compound & symmetry & theory & remark & energy relative to the diamond cubic phase [meV/atom] \\
\hline
BC8 Sn & - & GFN1-xTB (tight binding) & - & 61.93 \\
4H diamond (C) & P6$_3$/mmc & CHGNet 0.3.0 (machine-learned potential) & - & 24.79 \\
open-framework Si (Si24) & - & r²SCAN & doubtful: it includes the strain energy of another functional's geometry & 110.7 \\
Ge & C2/m & RPBE & doubtful: it includes the strain energy of another functional's geometry & 355.4 \\